First-principles data

formula; symmetry; theory; bulk modulus [GPa]
orthorhombic BaPd₂Sn; Pmmn, orthorhombic; r2SCAN+rVV10; 56